Simulation summary

crystal & symmetry & method & result \\
\hline
LiFeF$_4$ & Cmmm & r2SCAN+U & largest atomic moment 4.03 μB; magnetisation 0.00 T; lead of parallel spins over the best other order -5 meV per magnetic atom \\
Tl2Hg3S4 & C2 & optB88-vdW & density 7.75 g/cm³ \\